When the (110) surface of diamond cubic Si in Fd-3m (3.8 Å film, hydrogen-capped) is calculated with DFT-PBE (remark: doubtful: it includes the strain energy of another functional's geometry), the γ (relative to bulk and molecular H2) is 0.133 J m-2.
We ran DFT-PBE on the (010) face of ordered Si0.5Ge0.5 in Pmm2 (d_slab = 21.8 Å, hydrogen termination) and found that its γ (relative to bulk and molecular H2) is 0.235 J m-2.